Simulation summary

r2SCAN on HSE06 geometries gives the Ti(C) defect in C (space group Fd-3m, No. 227) (charge +1, spin 1/2, about C1 symmetry, nucleus: C with 3 C at 1.46 to 1.53 Å and 1 Ti at 1.81 Å, 1.81 Å from the atom with the most spin, the lower in isotropic coupling's size of 2 such) (remark: in a test radical the isotropic part was over 25% off the all-electron value) an isotropic ¹³C hyperfine coupling constant of 15.4 MHz and a dipolar ¹³C hyperfine coupling constant T (A∥ = a_iso + 2T) of 14.0 MHz.
DD-PBE0 on HSE06 geometries predicts that Ir on Si's site in 4H-SiC (space group P63mc) (4H polytype, charge -1, spin 1, on the hexagonal site of Si, about Cs symmetry, nucleus: C with 3 Si at 1.84 to 1.85 Å and 1 Ir at 2.04 Å, 2.04 Å from the atom with the most spin) (remark: the ground state is unsure) has an isotropic ¹³C hyperfine coupling constant of 3.55 MHz, a dipolar ¹³C hyperfine coupling constant T (A∥ = a_iso + 2T) of 5.41 MHz and a net spin within the atom's Voronoi cell of 0.158 electrons.
HSE06 gives the H(i)–C(B) complex in zinc-blende BN (charge +1, spin 1/2, about C3v symmetry, nucleus: C with 1 H at 1.27 Å and 3 N at 1.44 Å, part of the defect and with the most spin) an isotropic ¹³C hyperfine coupling constant of 146 MHz, a dipolar ¹³C hyperfine coupling constant T (A∥ = a_iso + 2T) of 72.6 MHz, a net spin within the atom's Voronoi cell of 0.460 electrons, a s-orbital spin population in the atom's PAW sphere of 0.033 electrons and a PAW-sphere p spin population of the atom of 0.376 electrons.
r2SCAN on HSE06 geometries predicts that C on Al's site next to Ge on Al's site in α-Al2O3 (space group R-3c) (charge -1, spin 1/2, about C3 symmetry, nucleus: C with 3 O at 1.41 Å and 1 Ge at 1.91 Å, part of the defect, 1.91 Å from the atom with the most spin) (remark: this charge is never the stable one; in a test radical the isotropic part was over 25% off the all-electron value) has an isotropic ¹³C hyperfine coupling constant of 28.7 MHz and a dipolar ¹³C hyperfine coupling constant T (A∥ = a_iso + 2T) of 4.12 MHz.
HSE06 predicts that C on O's site next to Sr on Hf's site in HfZrO4 (space group Pc) (polar orthorhombic phase, Hf and Zr in alternate (001) planes, charge -1, spin 1/2, on the O site with 2 Hf and 1 Zr at a mean 2.11 Å, about C1 symmetry, nucleus: C with 1 O at 1.45 Å, 1 Zr at 2.17 Å, 2 Hf at 2.17 to 2.86 Å and 1 Sr at 2.61 Å, part of the defect and with the most spin) has an isotropic ¹³C hyperfine coupling constant of 66.5 MHz, a dipolar ¹³C hyperfine coupling constant T (A∥ = a_iso + 2T) of 64.3 MHz, a net spin within the atom's Voronoi cell of 0.704 electrons, a s-orbital spin population in the atom's PAW sphere of 0.021 electrons and a PAW-sphere p spin population of the atom of 0.348 electrons.
DD-PBE0 on HSE06 geometries gives C on O's site next to Ta on Hf's site in monoclinic HfO2 (space group P21/c) (charge 0, spin 1/2, on the O site with 4 Hf at a mean 2.20 Å, about C1 symmetry, nucleus: C with 1 Ta at 2.03 Å and 3 Hf at 2.25 to 2.34 Å, part of the defect and with the most spin) (remark: this charge is never the stable one) an isotropic ¹³C hyperfine coupling constant of 28.0 MHz, a dipolar ¹³C hyperfine coupling constant T (A∥ = a_iso + 2T) of 57.4 MHz and a net spin within the atom's Voronoi cell of 0.688 electrons.
HSE06 gives the C(N)–C(N) complex in Si2N2O (space group Cmc21, No. 36) (charge -1, spin 1/2, about C1 symmetry, nucleus: C with 3 Si at 1.75 to 1.76 Å, part of the defect, 2.82 Å from the atom with the most spin) an isotropic ¹³C hyperfine coupling constant of 53.3 MHz, a dipolar ¹³C hyperfine coupling constant T (A∥ = a_iso + 2T) of 17.1 MHz, a net spin within the atom's Voronoi cell of 0.189 electrons, a s-orbital spin population in the atom's PAW sphere of 0.011 electrons and a PAW-sphere p spin population of the atom of 0.098 electrons.